crystal	system	functional	remark	E_t − E_v (+1/0), a-Si₃N₄ [eV]
O vacancy near the interface of SiO₂ on Si₃N₄	2-coordinated site (all Si) in amorphous SiO₂, 1.5 Å away from interface 1	TASK	one site in one model; one charge is only metastable; includes a wider rearrangement of the stack; the carrier is trapped on other atoms nearby; the same calculation in HSE06 missed its lab check	-1.47